PBEsol run on monolayer of GeS isostructural with SnS, at +2% strain along the zigzag axis with the other axis held, uniform polarization reversal at fixed lattice (remark: not checked against measurements) finished: switching barrier = 78.49 meV per 4-atom cell